DFT-PBE gives Sn2Si3Ge5 (R3m) (+0.75% uniaxial strain along [0001]) a lattice constant a of 4.131 Å, a unit cell dimension c of 51.14 Å, a density of 4.514 g/cm3, a mean nearest-neighbour distance of 2.483 Å, a distance from tin to the closest atom in its first coordination shell of 2.602 Å and a longest Sn–neighbour distance in the first coordination sphere of 2.694 Å. PBEsol+D3 predicts that In4Se3S (P-6m2) (remark: doubtful: it includes the strain energy of another functional's geometry) has an energy relative to the ordered P3m1 structure of 0.035 meV/atom. DFT-PBE gives Sn2Si3 (No. 12) (on the lattice of Ge2Si3) a calculated energy gap of 0.00 eV. DFT-PBEsol predicts that TiMoRu3Co3 (P4mm) (at 6 GPa) has a volume per atom of 12.2 Å3/atom. DFT-r2SCAN gives cubic MoBaO3 (at 2 GPa) (remark: without LO-TO splitting) a highest Γ-point phonon frequency of 552 cm^-1. DFT (LDA) gives TiLa2SnO6 (No. 148) (remark: doubtful) a reciprocal of the direction-averaged inverse hole effective mass of 0.751 m_e. DFT-PBEsol predicts that TlCr2 (No. 139) has a near-Fermi-level density of states (DOS, window half-width ≈ 0.2 eV) of 0.925 states/eV per atom and an avg. Fermi velocity vF of 2.970 10⁵ m/s. PET-MAD-S 1.6 (machine-learned potential) predicts that GeGa2Te4 (I-4m2) has a softest optical mode frequency at q = 0 (negative if unstable) of -106.2 cm^-1. DFT-PBE predicts that Ga2Ti2YSb (No. 99) (at 2 GPa) (remark: doubtful) has a near-Fermi-level density of states (DOS, window half-width ≈ 0.2 eV) of 0.694 states/eV per atom. DFT-PBEsol predicts that AlGaScN3 (No. 107) (-1% biaxial strain in the (001) plane) (remark: doubtful) has an electron band mass of 0.22 m_e. DFT-r2SCAN gives Ba4PdO6 (R-3c) (+1.6% biaxial strain in the (10-10) plane) a volume per atom of 17.8 Å3/atom. DFT-r2SCAN predicts that V3TiO8 (No. 8) (-3.6% biaxial strain in the (001) plane) has a volume per atom of 11.1 Å3/atom. DFT-PBEsol predicts that LiLaAg2 (P4/mmm) (+1.6% uniaxial strain along [110]) has a near-Fermi-level density of states (DOS, window half-width ≈ 0.2 eV) of 0.635 states/eV per atom and an avg. Fermi velocity vF of 5.258 10⁵ m/s. DFT-PBEsol predicts that AlInO3 (No. 161) (+2.25% biaxial strain in the (0001) plane) has a strain perpendicular to the (0001) plane of -1.590 %. DFT-PBE gives Bi2WTe6 (R-3) (at 1.5 GPa) a density of 8.059 g/cm3, a mean nearest-neighbour distance of 2.822 Å and a Bi-site bond length averaged over the 10 nearest neighbours of 3.598 Å. DFT-PBE predicts that PdCo (No. 221) (remark: doubtful) has a near-Fermi-level density of states (DOS, window half-width ≈ 0.2 eV) of 1.631 states/eV per atom and an avg. Fermi velocity vF of 2.395 10⁵ m/s.